Calculated properties

Formula  Symmetry  Functional  Bulk modulus [GPa]
Co-Ni compound CoNi₂  Immm  DFT (r2SCAN)  223
hafnium vanadium oxide Hf₁₅VO₃₂  P1  DFT (r2SCAN)  198
Ca₂Mg(PO₄)₂  P2₁/c  DFT (r2SCAN)  77
α-AgAlO₂  -  r2SCAN+rVV10  179
Ag-Cd compound Ag₅Cd₃  Cmmm  r2SCAN+rVV10  99
gold oxide AuO  P2₁/c  DFT (r2SCAN)  90
Ti₇Re(CO₃)₁₆  P1̄  DFT (r2SCAN)  39
hafnium tantalum aluminum carbide HfTa₂AlC₂  P6₃/mmc  DFT (r2SCAN)  216